Silicon replacing carbon (Si_C) in Nb3Ta2CN4 (P3m1) (1 in 4) was studied in DFT-PBEsol, where its average DOS within approximately ±0.4 eV of the Fermi level equals 0.317 states/eV per atom. Within DFT-HSE06, antifluorite K2O (1 1 0) (11.2 Å film) is found to have a calculated bandgap of 1.99 eV. AlBNP (0 1 0) (Cm) (6.1 Å film) was studied in PBE+D3(BJ) (remark: doubtful: it includes the strain energy of another functional's geometry), where its surface energy equals 1.02 J/m^2. Within DFT-r2SCAN, wurtzite InSb (10-10) (4.0 Å film) (remark: doubtful: it includes the strain energy of another functional's geometry) is found to have a surface energy of 0.35 J/m^2.